First-principles data

Compound; Case; Method; Remark; Result
hydrogen abstraction by the Si-terminated NiSi₂(111) surface (SiHN(C(CH₃)(NCH(CH₃)₂))(CH(CH₃)₂)* → SiN(C(CH₃)(NCH(CH₃)₂))(CH(CH₃)₂)* + H*); -; harmonic transition-state theory on optB88-vdW//rev-vdW-DF2; the same calculation in rev-vdW-DF2 missed its lab check on barriers; "log10 of the forward rate constant in s⁻¹ (200 °C) 8.0; log10 of the forward rate constant in s⁻¹ (300 °C) 8.8; log10 of the forward rate constant in s⁻¹ (400 °C) 9.4; log10 of the backward rate constant in s⁻¹ (300 °C, per site at unit coverages) 8.5"
non-crystalline In–Ga–Zn oxide with [In]:[Ga]:[Zn] = 1:3:2; "O atom (bonded to 2 Ga and 1 Zn; 2.21 Å from the defect) at interstitial H (charge -1; as a hydroxyl; nearest metals Ga at 2.4 Å, Zn at 2.6 Å, In at 3.0 Å, Ga at 3.1 Å and Zn at 3.3 Å)"; DFT-r2SCAN; "such values missed their lab check; a learned potential made the glass; metals trap two of the electrons, and in HSE06 such forms are almost never as stable as charge +1; includes a lasting rearrangement of the glass"; "quadrupole coupling C_Q of ¹⁷O 5.38 MHz; field-gradient asymmetry η 0.37"
SiO₂ on Si₀.₅Ge₀.₅(001) pseudomorphic to Si; "Si atom (bonded to 2 O at 1.67 Å, 1 B at 1.94 Å and 1 Ge at 2.42 Å; bonded to the added B; 0.5 Å into the amorphous SiO2 from the interface) at a Si dangling bond (backed by two Si and one Ge, a centre of the Pb family) with B in place of the Si (charge -1; spin moment 1 μB; 1.1 Å into the Si0.5Ge0.5 from the interface) in a stack"; r2SCAN ΔSCF on HSE06 geometries; "atoms' shifts narrowly missed their lab check; one small model of the interface; the alloy is an ordered stand-in; the mean of any spin-split line; the frozen core made Si's shifts 12% too large in test molecules; includes this model's interface dipole"; core-level Si 2p binding-energy shift (relative to the mean line inside the Si0.5Ge0.5 without the defect) 1.10 eV
bare (001) face of TiSi₂ in the C54 structure (Strukturbericht notation); "MoCl5 adsorbed on a full inhibitor layer of pyridine (bound by pyridine → C5H4N* + H*; 3.8 per nm²), less one molecule per cell,, at a gas pressure of 10 Pa, in a 1.57 nm² simulation cell"; transition-state theory on optB88-vdW//r2SCAN+rVV10; "not checked against measurements; the slab has a lower form; with estimated vibrations"; log10 of the equilibrium fractional coverage by the intact molecule, ignoring reactions (400 °C) 0.0
amorphous In-Ga-Zn oxide (In:Ga:Zn = 1:1:2); "O atom (of a hydroxyl; neighbours Zn at 1.93 Å (which has 4 O), Zn at 2.05 Å (5 O), Zn at 2.06 Å (4 O); H at 0.984 Å; 0.98 Å from the defect) at interstitial H (charge +1; as a hydroxyl; nearest metals Zn at 2.3 Å, Zn at 2.6 Å, Zn at 2.6 Å, In at 2.7 Å and In at 2.8 Å)"; LAK ΔSCF on r2SCAN geometries; "a learned potential made the glass; without the cell's charged background, about 0.2 eV higher per unit of positive charge"; core-level O 1s binding-energy shift (relative to its element's mean in the defect-free film) 1.37 eV
non-crystalline In–Ga–Zn oxide with [In]:[Ga]:[Zn] = 4:1:1; "O atom (bonded to 2 In, 1 Ga and 1 Zn; 2.54 Å from the defect) at an O vacancy holding one H (charge +1; as H on metal; the missing O was bonded to 2 In, 1 Ga and 1 Zn; nearest metals Ga at 2.0 Å, Zn at 2.2 Å, In at 2.4 Å, In at 2.6 Å and In at 2.8 Å)"; DFT-r2SCAN; "not checked against measurements; a learned potential made the glass; without the cell's charged background, about 0.2 eV higher per unit of positive charge; with the core hole its sign may differ"; "initial-state O 1s binding-energy shift (relative to its element's mean in the defect-free film) 0.45 eV; initial-state O 1s binding-energy shift (relative to the same atom without the defect) 0.17 eV"
gaseous AlH3(PH3); name: trihydrido(phosphine)aluminium; ωB97M-V without VV10//ωB97X-D3(BJ); not checked against measurements; mean static electronic polarizability 9.41 Å³
gaseous AlMe2(StBu); name: (tert-butanethiolato)dimethylaluminium; binary-encounter-Bethe (BEB) theory on Hartree-Fock orbitals with an ωB97M-V threshold; not checked against measurements; "total electron-impact ionization cross section at 70 eV 23.2 Å²; total electron-impact ionization cross section at 100 eV 22.2 Å²; total electron-impact ionization cross section at 200 eV 17.2 Å²; total electron-impact ionization cross section at 500 eV 9.84 Å²; total electron-impact ionization cross section at 1000 eV 5.91 Å²"